Relaxed structures from a DFT study of CoCp(CO)2 adsorbed on hydroxylated wurtzite ZnO(0001), with 5.6 bridging OH per nm²

They can include metastable forms and reference structures, such as a clean host or a free molecule. Learned potentials proposed many of the starting structures, and made any amorphous part.

A slab (C7CoH17O56Zn48), relaxed in r2SCAN+rVV10 with the first 54 atoms held:
129
Lattice="11.174 0 0 -5.587 9.677 0 0 0 33" pbc="T T F"
H 0.863 1.576 5
H 6.45 1.576 5
H 0.863 4.802 5
H 6.45 4.801 5
H 0.863 8.027 5
H 6.45 8.027 5
O 0.86 1.577 5.964
O 6.447 1.577 5.964
O 3.672 3.197 5.997
O 9.259 3.197 5.997
O 0.86 4.803 5.964
O 6.447 4.803 5.964
O -1.915 6.423 5.997
O 3.672 6.423 5.997
O 0.86 8.028 5.964
O 6.447 8.029 5.964
O -1.915 9.648 5.997
O 3.672 9.649 5.997
Zn 4.475 1.585 6.592
Zn 10.062 1.585 6.592
Zn 1.898 3.19 6.626
Zn 7.486 3.19 6.626
Zn -1.112 4.81 6.592
Zn 4.475 4.81 6.592
Zn -3.688 6.416 6.626
Zn 1.899 6.416 6.626
Zn -1.112 8.036 6.592
Zn 4.475 8.036 6.592
Zn -3.688 9.642 6.626
Zn 1.898 9.642 6.626
O 4.606 1.587 8.586
O 10.193 1.587 8.586
O 1.752 3.179 8.559
O 7.339 3.179 8.559
O -0.981 4.812 8.586
O 4.606 4.812 8.586
O 1.752 6.405 8.559
O 7.339 6.405 8.559
O -0.981 8.038 8.586
O 4.606 8.038 8.586
O -3.836 9.63 8.559
O 1.752 9.63 8.559
Zn 3.638 3.2 9.166
Zn 9.225 3.2 9.166
Zn -1.949 6.425 9.166
Zn 3.638 6.425 9.166
Zn -1.949 9.651 9.166
Zn 3.638 9.651 9.166
Zn 0.864 1.565 9.272
Zn 6.451 1.565 9.272
Zn 0.864 4.791 9.272
Zn 6.451 4.79 9.272
Zn 0.864 8.016 9.272
Zn 6.451 8.016 9.272
O 9.201 0.002 11.12
O 3.599 3.166 11.118
O 9.219 3.211 11.15
O 3.567 6.417 11.119
O -1.998 9.6 11.144
O 0.89 1.558 11.244
O 6.461 1.592 11.212
O 0.89 4.821 11.238
O 6.439 4.795 11.204
O -1.99 6.375 11.155
O 6.459 8.046 11.209
O 0.873 8.052 11.249
Zn 4.552 1.551 11.688
Zn 4.533 4.801 11.676
Zn -1.042 7.994 11.73
Zn 4.545 8.034 11.666
Zn 10.157 1.592 11.759
Zn -0.994 4.797 11.814
Zn 7.402 0.005 11.897
Zn 1.794 3.194 11.906
Zn 7.384 3.204 11.893
Zn 7.328 6.416 11.881
Zn 1.782 6.434 11.956
Zn -3.801 9.617 11.969
O 4.525 1.484 13.616
O 4.461 4.78 13.597
O 4.465 8.013 13.564
O 10.174 1.611 13.711
O -1.06 7.896 13.697
O -0.912 4.799 13.789
O 7.246 6.415 13.838
O 7.44 0.084 13.887
O 1.839 3.184 13.889
O 7.394 3.235 13.857
O 1.768 6.521 13.986
O -3.788 9.578 14.003
Zn -2.038 6.32 14.247
Zn 3.752 3.126 14.315
Zn 3.715 6.409 14.338
Zn 0.831 1.565 14.434
Zn 9.256 3.185 14.376
Zn 0.769 8.19 14.374
Zn -1.864 9.562 14.378
Zn 3.743 9.636 14.409
Zn 6.301 1.618 14.528
Zn 6.231 4.775 14.495
Zn 6.161 8 14.61
Zn 0.918 4.821 14.655
O 5.412 3.141 15.612
O 5.295 6.316 15.702
O -0.23 9.519 15.665
O 4.956 9.148 15.882
O 0.212 2.143 16.27
O -1.448 3.599 16.343
O -2.464 5.961 16.272
H 10.809 0.248 16.391
H -2.076 5.035 16.43
H 7.748 5.909 16.355
H 5.203 3.088 16.548
C -0.182 3.335 16.518
H 5.107 6.557 16.614
H -0.393 7.073 16.579
H -0.276 9.457 16.624
H 2.316 7.216 16.753
C 2.264 3.453 17.046
O 3.065 2.616 17.09
Co 1.054 4.632 17.137
C 0.237 6.559 17.286
C 1.654 6.646 17.39
C -0.228 5.733 18.355
H -1.256 5.467 18.537
C 2.052 5.865 18.507
H 3.069 5.701 18.828
C 0.887 5.307 19.113
H 0.865 4.666 19.98

A slab (C7CoH17O56Zn48), relaxed in r2SCAN+rVV10 with the first 54 atoms held:
129
Lattice="11.174 0 0 -5.587 9.677 0 0 0 33" pbc="T T F"
H 0.863 1.576 5
H 6.45 1.576 5
H 0.863 4.802 5
H 6.45 4.801 5
H 0.863 8.027 5
H 6.45 8.027 5
O 0.86 1.577 5.964
O 6.447 1.577 5.964
O 3.672 3.197 5.997
O 9.259 3.197 5.997
O 0.86 4.803 5.964
O 6.447 4.803 5.964
O -1.915 6.423 5.997
O 3.672 6.423 5.997
O 0.86 8.028 5.964
O 6.447 8.029 5.964
O -1.915 9.648 5.997
O 3.672 9.649 5.997
Zn 4.475 1.585 6.592
Zn 10.062 1.585 6.592
Zn 1.898 3.19 6.626
Zn 7.486 3.19 6.626
Zn -1.112 4.81 6.592
Zn 4.475 4.81 6.592
Zn -3.688 6.416 6.626
Zn 1.899 6.416 6.626
Zn -1.112 8.036 6.592
Zn 4.475 8.036 6.592
Zn -3.688 9.642 6.626
Zn 1.898 9.642 6.626
O 4.606 1.587 8.586
O 10.193 1.587 8.586
O 1.752 3.179 8.559
O 7.339 3.179 8.559
O -0.981 4.812 8.586
O 4.606 4.812 8.586
O 1.752 6.405 8.559
O 7.339 6.405 8.559
O -0.981 8.038 8.586
O 4.606 8.038 8.586
O -3.836 9.63 8.559
O 1.752 9.63 8.559
Zn 3.638 3.2 9.166
Zn 9.225 3.2 9.166
Zn -1.949 6.425 9.166
Zn 3.638 6.425 9.166
Zn -1.949 9.651 9.166
Zn 3.638 9.651 9.166
Zn 0.864 1.565 9.272
Zn 6.451 1.565 9.272
Zn 0.864 4.791 9.272
Zn 6.451 4.79 9.272
Zn 0.864 8.016 9.272
Zn 6.451 8.016 9.272
O 9.208 0.011 11.133
O 3.582 3.166 11.127
O 9.202 3.2 11.136
O -2.002 6.4 11.139
O 3.584 6.415 11.128
O -1.985 9.62 11.134
O 0.888 1.545 11.234
O 6.456 1.593 11.214
O 6.423 4.799 11.208
O 6.466 8.039 11.212
O 0.889 8.05 11.242
O 0.903 4.798 11.252
Zn 4.55 1.565 11.715
Zn -1.014 4.804 11.728
Zn 4.523 4.784 11.718
Zn -1.034 8.012 11.706
Zn 4.556 8.039 11.667
Zn 10.172 1.609 11.771
Zn 7.398 0.011 11.892
Zn 7.371 3.211 11.893
Zn 1.791 6.434 11.929
Zn 7.327 6.407 11.892
Zn 1.791 3.144 11.953
Zn -3.785 9.619 11.967
O 4.547 1.508 13.644
O 4.419 4.752 13.642
O 4.489 8.031 13.58
O 10.19 1.68 13.724
O -0.976 4.836 13.681
O -1.014 7.931 13.655
O 7.441 0.092 13.896
O 7.379 3.254 13.851
O 7.274 6.384 13.862
O 1.779 3.091 13.952
O 1.77 6.509 13.99
O -3.727 9.548 13.958
Zn -2.013 6.389 14.236
Zn 9.339 0.004 14.321
Zn 9.242 3.25 14.347
Zn 3.713 6.423 14.335
Zn 3.713 3.099 14.409
Zn 0.859 4.793 14.376
Zn 0.785 8.186 14.392
Zn -1.832 9.574 14.389
Zn 6.318 1.655 14.518
Zn 0.765 1.422 14.641
Zn 6.213 4.79 14.564
Zn 6.236 7.968 14.573
O 5.26 9.483 15.63
O 5.455 3.161 15.661
O 5.258 6.372 15.684
O -0.226 9.443 15.699
O -1.475 3.599 16.297
O 0.535 4.572 16.332
O -1.919 6.206 16.308
H -1.82 5.206 16.376
H 10.89 0.133 16.54
O 3.039 2.084 16.547
H 5.258 3.097 16.599
C -0.207 3.574 16.629
H 5.146 6.394 16.638
H -1.051 6.513 16.602
H -0.308 9.437 16.656
C 1.924 2.094 16.933
Co 0.409 2.13 17.642
H 8.978 0.882 17.982
C 9.863 1.197 18.513
H 5.576 9.055 18.523
C -0.163 0.415 18.787
H -1.756 3.331 18.978
C -1.078 2.496 19.054
C 0.767 1.226 19.506
C 0.192 2.51 19.693
H 1.746 0.915 19.836
H 0.642 3.347 20.201

A slab (C7CoH17O56Zn48), relaxed in r2SCAN+rVV10 with the first 54 atoms held:
129
Lattice="11.174 0 0 -5.587 9.677 0 0 0 33" pbc="T T F"
H 0.863 1.576 5
H 6.45 1.576 5
H 0.863 4.802 5
H 6.45 4.801 5
H 0.863 8.027 5
H 6.45 8.027 5
O 0.86 1.577 5.964
O 6.447 1.577 5.964
O 3.672 3.197 5.997
O 9.259 3.197 5.997
O 0.86 4.803 5.964
O 6.447 4.803 5.964
O -1.915 6.423 5.997
O 3.672 6.423 5.997
O 0.86 8.028 5.964
O 6.447 8.029 5.964
O -1.915 9.648 5.997
O 3.672 9.649 5.997
Zn 4.475 1.585 6.592
Zn 10.062 1.585 6.592
Zn 1.898 3.19 6.626
Zn 7.486 3.19 6.626
Zn -1.112 4.81 6.592
Zn 4.475 4.81 6.592
Zn -3.688 6.416 6.626
Zn 1.899 6.416 6.626
Zn -1.112 8.036 6.592
Zn 4.475 8.036 6.592
Zn -3.688 9.642 6.626
Zn 1.898 9.642 6.626
O 4.606 1.587 8.586
O 10.193 1.587 8.586
O 1.752 3.179 8.559
O 7.339 3.179 8.559
O -0.981 4.812 8.586
O 4.606 4.812 8.586
O 1.752 6.405 8.559
O 7.339 6.405 8.559
O -0.981 8.038 8.586
O 4.606 8.038 8.586
O -3.836 9.63 8.559
O 1.752 9.63 8.559
Zn 3.638 3.2 9.166
Zn 9.225 3.2 9.166
Zn -1.949 6.425 9.166
Zn 3.638 6.425 9.166
Zn -1.949 9.651 9.166
Zn 3.638 9.651 9.166
Zn 0.864 1.565 9.272
Zn 6.451 1.565 9.272
Zn 0.864 4.791 9.272
Zn 6.451 4.79 9.272
Zn 0.864 8.016 9.272
Zn 6.451 8.016 9.272
O 3.587 3.161 11.134
O 9.226 3.24 11.138
O -1.989 6.366 11.139
O 3.579 6.412 11.135
O -1.988 9.621 11.128
O 3.591 9.657 11.128
O 0.892 1.552 11.218
O 6.47 1.604 11.238
O 0.892 4.807 11.247
O 6.424 4.798 11.205
O 6.451 8.037 11.209
O 0.895 8.05 11.24
Zn 4.549 1.556 11.71
Zn 10.156 1.596 11.679
Zn 4.526 4.788 11.709
Zn -1.036 7.997 11.665
Zn 4.548 8.03 11.694
Zn -0.986 4.814 11.849
Zn 1.774 3.169 11.94
Zn 7.408 3.239 11.882
Zn 7.341 6.411 11.876
Zn -3.797 9.62 11.946
Zn 1.797 9.674 11.92
Zn 1.779 6.423 11.955
O 10.128 1.607 13.597
O 4.451 4.745 13.642
O -1.036 7.914 13.59
O 4.485 8.029 13.617
O 4.561 1.474 13.66
O -0.906 4.842 13.826
O 7.275 6.393 13.825
O 1.781 3.092 13.921
O 7.446 3.312 13.864
O -3.758 9.562 13.929
O 7.385 0.085 13.974
O 1.772 6.509 13.985
Zn -2.018 6.372 14.283
Zn 3.71 6.401 14.339
Zn -1.864 9.531 14.348
Zn 3.74 9.673 14.325
Zn 6.367 1.751 14.371
Zn 3.698 3.095 14.352
Zn 9.318 3.198 14.398
Zn 0.726 8.145 14.395
Zn 0.703 1.476 14.527
Zn 6.237 4.825 14.552
Zn 6.258 7.989 14.574
Zn 0.94 4.786 14.68
O 5.385 3.1 15.646
O 5.3 6.39 15.681
O 5.308 9.612 15.656
O -0.522 9.001 15.856
O -0.612 2.85 15.96
O -2.175 6.947 16.239
H -1.537 7.696 16.336
H -0.246 9.635 16.525
H 10.822 0.136 16.593
O 2.417 2.002 16.64
H 5.335 3.061 16.605
H 5.25 6.434 16.639
H 2.76 6.999 16.621
C -0.476 3.955 16.657
H -1.838 6.14 16.723
C 1.945 3.057 16.814
O -1.503 4.594 16.976
Co 1.268 4.555 17.162
H 0.182 7.195 17.324
C 2.264 6.413 17.38
C 0.898 6.52 17.762
H 3.887 5.087 18.145
C 2.867 5.435 18.211
C 0.67 5.629 18.855
C 1.881 4.96 19.133
H -0.28 5.457 19.334
H 2.033 4.201 19.884

A slab (C7CoH17O56Zn48), relaxed in r2SCAN+rVV10 with the first 54 atoms held:
129
Lattice="11.174 0 0 -5.587 9.677 0 0 0 33" pbc="T T F"
H 0.863 1.576 5
H 6.45 1.576 5
H 0.863 4.802 5
H 6.45 4.801 5
H 0.863 8.027 5
H 6.45 8.027 5
O 0.86 1.577 5.964
O 6.447 1.577 5.964
O 3.672 3.197 5.997
O 9.259 3.197 5.997
O 0.86 4.803 5.964
O 6.447 4.803 5.964
O -1.915 6.423 5.997
O 3.672 6.423 5.997
O 0.86 8.028 5.964
O 6.447 8.029 5.964
O -1.915 9.648 5.997
O 3.672 9.649 5.997
Zn 4.475 1.585 6.592
Zn 10.062 1.585 6.592
Zn 1.898 3.19 6.626
Zn 7.486 3.19 6.626
Zn -1.112 4.81 6.592
Zn 4.475 4.81 6.592
Zn -3.688 6.416 6.626
Zn 1.899 6.416 6.626
Zn -1.112 8.036 6.592
Zn 4.475 8.036 6.592
Zn -3.688 9.642 6.626
Zn 1.898 9.642 6.626
O 4.606 1.587 8.586
O 10.193 1.587 8.586
O 1.752 3.179 8.559
O 7.339 3.179 8.559
O -0.981 4.812 8.586
O 4.606 4.812 8.586
O 1.752 6.405 8.559
O 7.339 6.405 8.559
O -0.981 8.038 8.586
O 4.606 8.038 8.586
O -3.836 9.63 8.559
O 1.752 9.63 8.559
Zn 3.638 3.2 9.166
Zn 9.225 3.2 9.166
Zn -1.949 6.425 9.166
Zn 3.638 6.425 9.166
Zn -1.949 9.651 9.166
Zn 3.638 9.651 9.166
Zn 0.864 1.565 9.272
Zn 6.451 1.565 9.272
Zn 0.864 4.791 9.272
Zn 6.451 4.79 9.272
Zn 0.864 8.016 9.272
Zn 6.451 8.016 9.272
O 9.188 0.011 11.147
O 3.593 3.164 11.125
O 9.213 3.229 11.143
O 3.584 6.404 11.125
O -1.987 9.597 11.12
O 0.856 1.561 11.236
O 6.473 1.6 11.223
O 0.909 4.788 11.225
O 6.439 4.824 11.208
O -1.973 6.407 11.151
O 6.441 7.995 11.203
O 0.877 8.044 11.256
Zn 4.548 1.545 11.674
Zn 4.54 4.786 11.711
Zn 4.536 8.033 11.674
Zn 10.135 1.62 11.778
Zn -0.983 4.823 11.779
Zn -1.036 8.014 11.79
Zn 1.791 3.166 11.933
Zn 7.384 3.239 11.869
Zn 1.784 6.408 11.926
Zn 7.374 6.411 11.929
Zn -3.81 9.598 11.861
Zn 1.789 9.671 11.919
O 4.545 1.438 13.591
O 4.483 4.723 13.642
O 4.438 8.03 13.589
O -0.856 4.848 13.717
O -1.031 7.995 13.748
O 10.102 1.7 13.751
O 7.38 3.317 13.843
O -3.853 9.502 13.823
O 1.811 3.064 13.924
O 1.8 6.434 13.939
O 7.365 6.405 13.9
O 7.367 0.091 13.96
Zn 3.717 6.378 14.318
Zn 0.75 1.394 14.396
Zn 6.318 1.741 14.364
Zn 3.729 3.056 14.358
Zn -1.923 3.339 14.385
Zn -1.927 6.374 14.392
Zn 0.822 8.084 14.404
Zn -1.991 9.598 14.399
Zn 3.698 9.673 14.363
Zn 6.205 7.957 14.541
Zn 0.939 4.753 14.638
Zn 6.257 4.826 14.564
O 5.32 3.023 15.661
O 5.295 6.349 15.66
O 5.211 9.469 15.653
O 3.989 0.302 16.257
O -1.62 3.902 16.284
O -1.278 6.103 16.306
O 0.29 8.314 16.332
H -0.464 9.03 16.388
H 5.134 2.602 16.508
C -0.861 4.897 16.533
H -0.209 7.472 16.473
H 10.8 0.013 16.587
O 1.11 1.889 16.566
H 5.224 6.421 16.616
C 0.975 3.037 16.761
H 2.394 7.142 16.815
H 3.277 0.103 16.87
H 3.777 4.823 17.146
Co 0.926 4.647 17.163
C 2.167 6.342 17.501
C 2.905 5.144 17.699
C 1.073 6.328 18.412
H 0.323 7.096 18.5
C 2.272 4.41 18.746
H 2.583 3.442 19.107
C 1.138 5.14 19.19
H 0.451 4.848 19.967

A slab (H12O54Zn48), relaxed in r2SCAN+rVV10 with the first 54 atoms held:
114
Lattice="11.174 0 0 -5.587 9.677 0 0 0 29" pbc="T T F"
H 0.863 1.576 5
H 6.45 1.576 5
H 0.863 4.802 5
H 6.45 4.801 5
H 0.863 8.027 5
H 6.45 8.027 5
O 0.86 1.577 5.964
O 6.447 1.577 5.964
O 3.672 3.197 5.997
O 9.259 3.197 5.997
O 0.86 4.803 5.964
O 6.447 4.803 5.964
O -1.915 6.423 5.997
O 3.672 6.423 5.997
O 0.86 8.028 5.964
O 6.447 8.029 5.964
O -1.915 9.648 5.997
O 3.672 9.649 5.997
Zn 4.475 1.585 6.592
Zn 10.062 1.585 6.592
Zn 1.898 3.19 6.626
Zn 7.486 3.19 6.626
Zn -1.112 4.81 6.592
Zn 4.475 4.81 6.592
Zn -3.688 6.416 6.626
Zn 1.899 6.416 6.626
Zn -1.112 8.036 6.592
Zn 4.475 8.036 6.592
Zn -3.688 9.642 6.626
Zn 1.898 9.642 6.626
O 4.606 1.587 8.586
O 10.193 1.587 8.586
O 1.752 3.179 8.559
O 7.339 3.179 8.559
O -0.981 4.812 8.586
O 4.606 4.812 8.586
O 1.752 6.405 8.559
O 7.339 6.405 8.559
O -0.981 8.038 8.586
O 4.606 8.038 8.586
O -3.836 9.63 8.559
O 1.752 9.63 8.559
Zn 3.638 3.2 9.166
Zn 9.225 3.2 9.166
Zn -1.949 6.425 9.166
Zn 3.638 6.425 9.166
Zn -1.949 9.651 9.166
Zn 3.638 9.651 9.166
Zn 0.864 1.565 9.272
Zn 6.451 1.565 9.272
Zn 0.864 4.791 9.272
Zn 6.451 4.79 9.272
Zn 0.864 8.016 9.272
Zn 6.451 8.016 9.272
O 3.571 3.175 11.137
O 9.207 3.172 11.143
O 3.604 6.391 11.126
O -1.965 9.603 11.134
O 3.612 9.656 11.146
O 0.9 1.586 11.219
O 6.455 1.571 11.213
O 0.903 4.801 11.21
O 6.424 4.856 11.22
O -1.979 6.476 11.151
O 6.444 7.964 11.203
O 0.867 8.056 11.254
Zn -1.009 4.85 11.61
Zn 4.532 1.569 11.697
Zn 10.197 1.551 11.744
Zn 4.548 8.008 11.707
Zn 7.326 3.229 11.778
Zn 4.522 4.772 11.782
Zn -3.816 9.591 11.813
Zn 1.795 6.427 11.898
Zn -1.014 8.045 11.882
Zn 1.802 9.66 11.941
Zn 1.778 3.2 11.997
Zn 7.397 6.413 12.001
O -1.029 4.801 13.533
O 4.575 1.5 13.623
O 4.475 8.005 13.631
O -0.928 1.62 13.729
O 4.443 4.666 13.717
O -3.872 9.456 13.74
O 7.367 3.305 13.757
Zn 9.244 3.201 13.892
O 1.811 6.443 13.865
O -0.979 8.09 13.882
O 7.442 0.125 13.955
O 1.691 3.227 13.988
O 7.454 6.372 13.992
Zn 6.361 1.73 14.35
Zn -2.028 9.669 14.332
Zn 3.69 6.363 14.353
Zn 3.781 9.657 14.388
Zn 3.649 3.012 14.539
Zn 0.721 4.888 14.476
Zn -1.796 6.361 14.49
Zn 6.253 7.945 14.533
Zn 0.928 1.41 14.585
Zn 6.242 4.806 14.578
Zn 0.911 8.101 14.567
O 2.789 1.372 15.691
O 5.526 3.078 15.695
O 5.288 6.384 15.68
O 5.372 9.63 15.703
O -0.457 5.747 15.851
H 0.02 6.459 16.326
O 1.218 7.889 16.427
H 2.831 1.289 16.648
H 5.16 6.409 16.632
H 5.547 2.987 16.651
H 5.259 9.593 16.657
H 1.041 8.657 16.974
